Mg2Zn2S3Se (space group R3m)
functional: WC
remark: doubtful: it includes the strain energy of another functional's geometry
heat of formation: -1.1 eV atom⁻¹

TaMo8 (space group No. 139)
functional: r²SCAN
heat of formation: -0.1 eV atom⁻¹

Pb2HfS4 (space group Pbam)
functional: LDA
remark: doubtful: it includes the strain energy of another functional's geometry
heat of formation: -1.0 eV atom⁻¹

C5H8Cl8V2O5 (space group No. 14)
functional: LDA
remark: doubtful: it includes the strain energy of another functional's geometry
heat of formation: -1.0 eV atom⁻¹